{"formula": "interstitial Y atom in fluorinated silicate glass (SiOF) containing 7% F", "case": "charge state +2, EF at midgap, averaged over the lowest-energy site of each cell", "xc": "DD-PBE0 on r²SCAN geometries", "remark": "not checked against measurements; the glass is a bond-switching model", "insertion energy relative to an isolated Y atom [eV]": -5.07}
{"formula": "ZrB2", "sg": "P6/mmm", "case": "Li on Zr's site, rich limits set by the pure elements or spontaneous vacancies, ignoring other compounds", "xc": "r²SCAN", "remark": "not checked against measurements; may not be converged with the cell's size", "solution energy of Li under Zr-rich conditions, relative to bulk Li [eV]": 2.95, "solution energy of Li under B-rich conditions, relative to bulk Li [eV]": -0.25}